Calculations on the gas-phase dissociative ionization e⁻ + ZnEt(nPr) → ZnEt⁺ + nPr + 2 e⁻ with PBE0-D3(BJ)//ωB97X-D3(BJ) (remark: not checked against measurements) yield a thermochemical threshold at 0 K of 9.69 eV.

Calculations on the gas-phase dissociative electron attachment e⁻ + GaCl3(C2H4) → GaCl2(C2H4)⁻ (as loosely held pieces) + Cl with CCSD(T)//ωB97X-D3(BJ) (remark: not checked against measurements) yield a thermochemical threshold at 0 K of 1.33 eV.

With PBE0-D3(BJ)//ωB97X-D3(BJ), we obtain for dissociative electron capture by gaseous HOCO to give C(OH) + O⁻ (parent molecule: hydroxyformyl radical) (remark: not checked against measurements) a thermochemical threshold at 0 K of 5.31 eV.

With B2GP-PLYP-D3(BJ)//ωB97X-D3(BJ), we obtain for dissociative electron attachment to gas-phase Ir(OH)3 forming OH⁻ and Ir(OH)2 (remark: not checked against measurements; a ground state's spin is unsure) a thermochemical threshold at 0 K of 1.63 eV.

With ωB97M-V//ωB97X-D3(BJ), we obtain for the gas-phase dissociative ionization e⁻ + MgH(OiPr) → MgH⁺ + OiPr + 2 e⁻ (remark: not checked against measurements) a thermochemical threshold at 0 K of 11.09 eV.

With CCSD(T)//ωB97X-D3(BJ), we obtain for the formation of CN⁻ and neutral CN by electron attachment to gas-phase C2N2 (parent molecule: cyanogen) (remark: not checked against measurements) a thermochemical threshold at 0 K of 1.98 eV.

Calculations on the gas-phase ion-pair formation e⁻ + Hacac → CH3CCHC(O)CH3⁺ + OH⁻ + e⁻ (parent molecule: acetylacetone (enol)) with B2GP-PLYP-D3(BJ)//ωB97X-D3(BJ) (remark: not checked against measurements) yield a thermochemical threshold at 0 K of 10.82 eV.

Calculations on the gas-phase dissociative electron attachment e⁻ + 1,4-C6H4(NH2)2 → C6H6N (SMILES Nc1cc[c]cc1) + NH2⁻ (parent molecule: 1,4-diaminobenzene) with ωB97M-V//ωB97X-D3(BJ) (remark: not checked against measurements) yield a thermochemical threshold at 0 K of 3.79 eV.

Calculations on the gas-phase dissociative ionization e⁻ + Rh(MeCp)(C2H4)2 → Rh(C2H4)2 + MeCp⁺ + 2 e⁻ with ωB97M-V//ωB97X-D3(BJ) (remark: not checked against measurements; a ground state's spin is unsure) yield a thermochemical threshold at 0 K of 11.32 eV.

With r²SCAN-D4//ωB97X-D3(BJ), we obtain for the formation of the Os(OH)2⁺/OH⁻ ion pair in electron collisions with free Os(OH)3 molecules (remark: not checked against measurements; includes a large, rough spin-orbit shift; a ground state's spin is unsure) a thermochemical threshold at 0 K of 10.00 eV.

Calculations on the gas-phase ion-pair formation e⁻ + RhCp(C2H4)(CO) → RhCp(C2H4)⁻ + CO⁺ + e⁻ with ωB97M-V//ωB97X-D3(BJ) (remark: not checked against measurements) yield a thermochemical threshold at 0 K of 15.09 eV.

With B2GP-PLYP-D3(BJ)//ωB97X-D3(BJ), we obtain for the gas-phase dissociative ionization e⁻ + ZrMeF3 → ZrMeF2 + F⁺ + 2 e⁻ (remark: not checked against measurements) a thermochemical threshold at 0 K of 24.22 eV.

Calculations on the gas-phase dissociative ionization e⁻ + TiCl2(OMe)2 → TiCl(OMe)2 + Cl⁺ + 2 e⁻ with B2GP-PLYP-D3(BJ)//ωB97X-D3(BJ) (remark: not checked against measurements) yield a thermochemical threshold at 0 K of 17.15 eV.

Calculations on the gas-phase dissociative ionization e⁻ + WF5 → WF4 + F⁺ + 2 e⁻ with PBE0-D3(BJ)//ωB97X-D3(BJ) (remark: not checked against measurements) yield a thermochemical threshold at 0 K of 22.13 eV.

With PBE0-D3(BJ)//ωB97X-D3(BJ), we obtain for the gas-phase dissociative ionization e⁻ + Ir(hfac)(CO)2 → Ir(hfac)(CO)⁺ + CO + 2 e⁻ (hfac: hexafluoroacetylacetonato) (remark: not checked against measurements) a thermochemical threshold at 0 K of 11.44 eV.

Calculations on the gas-phase dipolar dissociation e⁻ + Pt(CO)3 → Pt(CO)2⁻ + CO⁺ + e⁻ with PBE0-D3(BJ)//ωB97X-D3(BJ) (remark: not checked against measurements) yield a thermochemical threshold at 0 K of 14.02 eV.